Simulation summary

1. SiC$_{2}$N$_{4}$ (Pn$\bar{3}$m, No. 224): hybrid DFT (HSE06) theoretical largest energy gap near the Fermi level 5.568 eV, theoretical highest occupied to lowest unoccupied eigenvalue gap 5.568 eV